We ran PBEsol on HSE06 geometries on the barium-titanium pair (BaHf–TiHf) in m-HfO2 (charge -3, spin 1/2, about C1 symmetry, nucleus: Hf with 7 O at 2.01 to 2.26 Å, 3.84 Å from the atom with the most spin) and found that its Voronoi spin population of the atom is 0.008 electrons.
When the carbon-oxygen pair (CSi–OC) in 3C-SiC (3C polytype, charge +1, spin 1/2, about C3v symmetry, nucleus: C with 1 C at 1.56 Å and 3 Si at 1.92 to 1.94 Å, 1.56 Å from the atom with the most spin, mean of 3 alike) is calculated with r2SCAN on HSE06 geometries, the Voronoi spin population of the atom is 0.007 electrons.
We ran r2SCAN on HSE06 geometries on substitutional silver on the zirconium site (AgZr) in monoclinic ZrO2 (space group P21/c, No. 14) (charge +2, spin 1/2, about C1 symmetry, nucleus: Ag with 6 O at 1.96 to 2.10 Å, part of the defect, 2.87 Å from the atom with the most spin) (remark: a lower, rearranged state exists) and found that its Voronoi spin population of the atom is -0.004 electrons.
We ran r2SCAN on HSE06 geometries on the carbon-indium pair (CSi–InSi) in diamond cubic Si (charge 0, spin 1/2, about Cs symmetry, nucleus: In with 1 C at 2.31 Å and 3 Si at 2.56 to 2.61 Å, part of the defect, 2.61 Å from the atom with the most spin) (remark: the cell is far too small for this state) and found that its Voronoi spin population of the atom is 0.045 electrons.